First-principles data

Task: estimate the AM05 result for tetragonal In2CS in P-4m2, No. 115 (remark: doubtful: it includes the strain energy of another functional's geometry).
Answer: ΔHf 0.21 eV atom⁻¹

Task: estimate the r²SCAN result for orthorhombic RhSn in Pnma, No. 62 (-1.2% equibiaxial strain in (100)).
Answer: density of states N(E) averaged over approximately EF ± 0.2 eV 0.409 states/eV per atom, elastic strain energy 2.554 meV atom⁻¹ and ⟨σ∥⟩ (tension positive) -1.755 GPa